[PBEsol+DMFT] Ru2CoSi (F-43m): maximum PM-phase persistent d-shell moment = 1.125 Bohr magnetons, maximum instantaneous local moment of a d shell = 1.645 Bohr magnetons, quasi-particle mass in units of the bare band mass = 2.837
[PBEsol+DMFT] trirutile Ta2VO6 (remark: not the ground state): maximum PM-phase persistent d-shell moment = 2.895 Bohr magnetons, maximum instantaneous local moment of a d shell = 2.996 Bohr magnetons
[PBEsol+DMFT] SrPd2O6 (P-31m): maximum PM-phase persistent d-shell moment = 0.137 Bohr magnetons, maximum instantaneous local moment of a d shell = 1.246 Bohr magnetons, quasi-particle mass in units of the bare band mass = 1.071
[PBEsol+DMFT] NbRu2Zn (Fm-3m): maximum PM-phase persistent d-shell moment = 0.091 Bohr magnetons, maximum instantaneous local moment of a d shell = 1.677 Bohr magnetons, quasi-particle mass in units of the bare band mass = 1.148
[PBEsol+DMFT] LaCuNb2O7Br (P4/mmm): maximum PM-phase persistent d-shell moment = 0.818 Bohr magnetons, maximum instantaneous local moment of a d shell = 0.927 Bohr magnetons
[PBEsol+DMFT] Pb2Pd3O5 (Cmmm), under 15 GPa pressure: maximum PM-phase persistent d-shell moment = 0.081 Bohr magnetons, maximum instantaneous local moment of a d shell = 0.875 Bohr magnetons, quasi-particle mass in units of the bare band mass = 1.147
[PBEsol+DMFT] CrZnO2 (R-3m): maximum PM-phase persistent d-shell moment = 2.887 Bohr magnetons, maximum instantaneous local moment of a d shell = 3.043 Bohr magnetons
[PBEsol+DMFT] Ru4IrCo (P3m1), -0.8% uniaxial strain along [11-20]: maximum PM-phase persistent d-shell moment = 0.556 Bohr magnetons, maximum instantaneous local moment of a d shell = 1.595 Bohr magnetons, quasi-particle mass in units of the bare band mass = 1.478
[PBEsol+DMFT] ZrMo2SiC4 (P3m1), -0.5% biaxial strain in the (11-20) plane: maximum PM-phase persistent d-shell moment = 0.055 Bohr magnetons, maximum instantaneous local moment of a d shell = 1.717 Bohr magnetons, quasi-particle mass in units of the bare band mass = 1.050
[PBEsol+DMFT] Fe2WCSn (P4/mmm), +2% (001) biaxial strain: maximum PM-phase persistent d-shell moment = 1.498 Bohr magnetons, maximum instantaneous local moment of a d shell = 2.138 Bohr magnetons, quasi-particle mass in units of the bare band mass = 4.139
[PBEsol+DMFT] MgTi2O4 (Cmcm): maximum PM-phase persistent d-shell moment = 0.200 Bohr magnetons, maximum instantaneous local moment of a d shell = 1.341 Bohr magnetons, quasi-particle mass in units of the bare band mass = 1.421
[PBEsol+DMFT] AuAgPd2In (R3m): maximum PM-phase persistent d-shell moment = 0.018 Bohr magnetons, maximum instantaneous local moment of a d shell = 0.635 Bohr magnetons, quasi-particle mass in units of the bare band mass = 1.024
[PBEsol+DMFT] Mn4GaGe3 (R3): maximum PM-phase persistent d-shell moment = 1.447 Bohr magnetons, maximum instantaneous local moment of a d shell = 2.380 Bohr magnetons, quasi-particle mass in units of the bare band mass = 3.113
[PBEsol+DMFT] NbNi2Si (Fm-3m): maximum PM-phase persistent d-shell moment = 0.110 Bohr magnetons, maximum instantaneous local moment of a d shell = 1.702 Bohr magnetons, quasi-particle mass in units of the bare band mass = 1.178
[PBEsol+DMFT] BaRhSeO6 (P312): maximum PM-phase persistent d-shell moment = 0.776 Bohr magnetons, maximum instantaneous local moment of a d shell = 1.412 Bohr magnetons
[PBEsol+DMFT] Ni6AlTe2 (I4mm): maximum PM-phase persistent d-shell moment = 0.124 Bohr magnetons, maximum instantaneous local moment of a d shell = 1.005 Bohr magnetons, quasi-particle mass in units of the bare band mass = 1.454
[PBEsol+DMFT] HfMnIr (Imma): maximum PM-phase persistent d-shell moment = 1.814 Bohr magnetons, maximum instantaneous local moment of a d shell = 2.599 Bohr magnetons
[PBEsol+DMFT] ScCuO3 (R-3c), constrained to the GdCuO3 lattice: maximum PM-phase persistent d-shell moment = 0.171 Bohr magnetons, maximum instantaneous local moment of a d shell = 0.958 Bohr magnetons, quasi-particle mass in units of the bare band mass = 1.422
[PBEsol+DMFT] RuCo3Ni4Ge4 (P3m1): maximum PM-phase persistent d-shell moment = 0.334 Bohr magnetons, maximum instantaneous local moment of a d shell = 1.441 Bohr magnetons, quasi-particle mass in units of the bare band mass = 1.552
[PBEsol+DMFT] MnAl2 (P4/mmm): maximum PM-phase persistent d-shell moment = 1.124 Bohr magnetons, maximum instantaneous local moment of a d shell = 2.177 Bohr magnetons, quasi-particle mass in units of the bare band mass = 2.522
[PBEsol+DMFT] Ti2Fe2RhCuAl2 (P-4m2): maximum PM-phase persistent d-shell moment = 0.294 Bohr magnetons, maximum instantaneous local moment of a d shell = 1.697 Bohr magnetons, quasi-particle mass in units of the bare band mass = 1.339
[PBEsol+DMFT] Co4Ni2Pd3 (Immm), on the lattice of Ir4Ni2Pd3: maximum PM-phase persistent d-shell moment = 1.836 Bohr magnetons, maximum instantaneous local moment of a d shell = 1.961 Bohr magnetons
[PBEsol+DMFT] VHg (Pm-3m) (remark: not the ground state): maximum PM-phase persistent d-shell moment = 3.158 Bohr magnetons, maximum instantaneous local moment of a d shell = 3.433 Bohr magnetons
[PBEsol+DMFT] Ca2NiAu3Ga4 (P-4m2): maximum PM-phase persistent d-shell moment = 0.090 Bohr magnetons, maximum instantaneous local moment of a d shell = 0.966 Bohr magnetons, quasi-particle mass in units of the bare band mass = 1.090
[PBEsol+DMFT] Cu5Co6Ga (Cmmm): maximum PM-phase persistent d-shell moment = 1.047 Bohr magnetons, maximum instantaneous local moment of a d shell = 1.640 Bohr magnetons, quasi-particle mass in units of the bare band mass = 2.955
[PBEsol+DMFT] KMnBiCl6 (P312): maximum PM-phase persistent d-shell moment = 4.858 Bohr magnetons, maximum instantaneous local moment of a d shell = 4.872 Bohr magnetons
[PBEsol+DMFT] Ti3VO8 (Immm): maximum PM-phase persistent d-shell moment = 0.969 Bohr magnetons, maximum instantaneous local moment of a d shell = 1.539 Bohr magnetons
[PBEsol+DMFT] Mn4Co2GaSi (P-4m2): maximum PM-phase persistent d-shell moment = 2.718 Bohr magnetons, maximum instantaneous local moment of a d shell = 3.068 Bohr magnetons
[PBEsol+DMFT] Ti5In (Cmmm): maximum PM-phase persistent d-shell moment = 0.465 Bohr magnetons, maximum instantaneous local moment of a d shell = 1.721 Bohr magnetons, quasi-particle mass in units of the bare band mass = 1.293
[PBEsol+DMFT] Sc2MnCuGe4 (Amm2): maximum PM-phase persistent d-shell moment = 1.142 Bohr magnetons, maximum instantaneous local moment of a d shell = 2.202 Bohr magnetons, quasi-particle mass in units of the bare band mass = 1.749
[PBEsol+DMFT] CoNi6Cu5 (Immm): maximum PM-phase persistent d-shell moment = 1.300 Bohr magnetons, maximum instantaneous local moment of a d shell = 1.731 Bohr magnetons, quasi-particle mass in units of the bare band mass = 2.833
[PBEsol+DMFT] Mn2AlB2 MAB phase (Cmmm): maximum PM-phase persistent d-shell moment = 0.450 Bohr magnetons, maximum instantaneous local moment of a d shell = 1.859 Bohr magnetons, quasi-particle mass in units of the bare band mass = 1.615